Simulation summary

MnCuLaGe₂ in I4̄m2; HSE06; density of states within about 0.2 eV of the Fermi level: 0.290 states/eV per atom; spin polarisation near the Fermi level: -45.08 %; largest spin moment on one atom: 4.202 μB
B₄AlSb₃As₂ in Imm2; LAK; density of states within about 0.2 eV of the Fermi level: 0.057 states/eV per atom
ZrAl₃ in P4/mmm, in the unit cell of Mg₃Zr; SCAN+rVV10; density of states within about 0.2 eV of the Fermi level: 0.741 states/eV per atom; mean Fermi velocity: 4.440 10⁵ m/s
Pt₄Ti₃ in I4/mmm, uniaxial strain ε = -0.8% along [100]; HSE06; density of states within about 0.2 eV of the Fermi level: 0.498 states/eV per atom; energy relative to the unstrained cell: 0.371 meV/atom; uniaxial stress, positive in tension: -0.883 GPa